With RPBE at r2SCAN's lattice, we obtain for the complex formed by a Si monovacancy and a P dopant on a Si site in 3C-silicon carbide (3C structure, net charge -1, Cs-symmetric geometry) a minimum P-C bond distance at the defect site of 1.714 Å.